Calculated properties

antiphase boundary on (0 1 1) with displacement vector 1/2[1 0 0] in fluorite NiSi2
functional: r2SCAN
remark: not checked against measurements
antiphase boundary (APB) energy: 1.129 J m⁻²

the antiphase boundary on (0 0 1) with displacement vector 1/2[1 0 0] in fluorite AuAl2
functional: RPBE
remark: not checked against measurements
antiphase boundary (APB) energy: 0.618 J m⁻²